| formula | symmetry | case | functional | remark | result |
|---|---|---|---|---|---|
| Sc2Te3 | R-3m | sheet, 2 layers | PBE+D3(BJ) | doubtful: the gap is so narrow that the bands may be inverted | mean electron mass 0.45 m_e |
| hafnium titanium molybdenum nitride HfTiMoN₃ | #6 | - | r2SCAN | - | energy of formation -1.46 eV/atom |
| Ni₃Sn intermetallic | #59 | (100) slab, 8.5 Å film | PBE | doubtful | density of states within about 0.2 eV of the Fermi level 1.030 states/eV per atom |
| Ba2SnPbO6 | I4/m | - | SCAN | doubtful: it includes the strain energy of another functional's geometry | energy of formation -2.24 eV/atom |
| ordered In₀.₅Ga₀.₅N(010) surface | #8 | 5.0 Å film | PBEsol | - | electron affinity 4.76 eV |
| ScAlN2 | P3m1 | - | SevenNet-0 (machine-learned potential) | - | energy of formation -1.49 eV/atom |
| HfZrGe₂O₈ | #82 | - | PBE | doubtful | hole mass (harmonic mean over directions) 1.484 m_e |
| Cd4SeS3 | P-43m | - | SCAN | - | energy of mixing from CdS and CdSe in the F-43m structure 3.101 meV/atom |
| 3R-MoSe2 | R3m | sheet, 1 layer | HSE06@PBE | - | ionization energy 5.44 eV |
| MgZn3O4 | Cm | (010) surface, 6.5 Å film | SevenNet-0 (machine-learned potential) | - | surface energy 1.00 J/m2 |
| ScSbSeTe₂ | #160 | sheet, 1 layer | PBE+D3(BJ) | doubtful | ionization energy 5.68 eV |
| ordered Si₀.₇₅Ge₀.₂₅O₂ | #156 | - | SevenNet-l3i5 (machine-learned potential) | - | energy of formation -2.46 eV/atom |